Computed values

| Crystal | Space group | Case | Theory | Remark | E_surf [J/m^2] |
|---|---|---|---|---|---|
| Co₂Ni₇ | No. 162 | (11-20) face, 8.5 Å film | HSE12 | doubtful: it includes the strain energy of another functional's geometry | 1.69 |
| KTlCl₂ | No. 225 | (110) face, 10.6 Å film | DFT-r2SCAN | - | 0.20 |
| full-Heusler MnCo₂Al | - | (110) face, 4.0 Å film | SevenNet-l3i5 (machine-learned potential) | - | 2.09 |
| Sc₅Au₄In | No. 123 | (101) face, 6.6 Å film | PET-OMat-S (machine-learned potential) | - | 1.20 |
| PdAu₃ | No. 194 | (0001) face, 9.4 Å film | DFT-HSE06 | doubtful: it includes the strain energy of another functional's geometry | 0.94 |
| LaNi₂Al₅ | No. 71 | (010) face, 10.5 Å film | MACE-MPA-0 (machine-learned potential) | - | 1.48 |
| Na₅HCl₄ | No. 166 | (11-20) face, 7.8 Å film | PET-OMat-S+D3(BJ) (machine-learned potential) | - | 0.46 |
| FeCo₅Al₆ | No. 65 | (010) face, 6.0 Å film | DFT-r2SCAN | - | 2.39 |
| BaTa2O6 | C2/m | (010) surface, 7.8 Å film | MACE-MPA-0 (machine-learned potential) | - | 0.63 |
| KSrBr3 | Cmcm | (110) surface, 12.6 Å film | HISS+SOC | doubtful: it includes the strain energy of another functional's geometry | 0.27 |
| W₅Mo₃ | No. 155 | (10-10) face, 8.2 Å film | MACE-MPA-0 (machine-learned potential) | - | 3.16 |
| In4GaAs3Sb2 | R3m | (11-20) surface, 8.7 Å film | DFT-r2SCAN | - | 0.42 |
| HfTi₃As₂P₂ | No. 156 | (11-20) face, 3.6 Å film | DFT-PBEsol | - | 1.43 |
| Hf₃Pd₅ | No. 123 | (110) face, 9.6 Å film | MACE-MPA-0 (machine-learned potential) | - | 1.35 |
| Cd₄ZnS₃Se₂ | No. 8 | (010) face, 6.2 Å film | BEEF-vdW | doubtful: it includes the strain energy of another functional's geometry | 0.39 |
| TaRhNiZn | I-4m2 | (100) surface, 7.7 Å film | WC | - | 2.73 |
| AgCu₃ | No. 123 | (110) face, 9.5 Å film | MACE-MPA-0 (machine-learned potential) | - | 1.11 |
| InAl₂As₃ | No. 31 | (100) face, 4.1 Å film | DFT-PBEsol | - | 0.59 |
| MoPt₂ | No. 71 | (001) face, 8.3 Å film | DFT-PBEsol | - | 2.64 |
| SrGeN₂ | No. 122 | (110) face, 8.0 Å film | DFT-HSE06 | - | 1.12 |
| La₂Mn₂CGe₂ | No. 12 | (010) face, 10.2 Å film | MACE-MPA-0 (machine-learned potential) | - | 1.27 |
| LaNiAu₂ | No. 63 | (110) face, 11.5 Å film | DFT-r2SCAN | - | 1.22 |
| GaBNP | No. 156 | (11-20) face, 7.9 Å film | MS0 | doubtful: it includes the strain energy of another functional's geometry | 1.07 |
| Ti₅Sb₃ | No. 140 | (101) face, 7.2 Å film | DFT-HSE06 | doubtful: it includes the strain energy of another functional's geometry | 1.08 |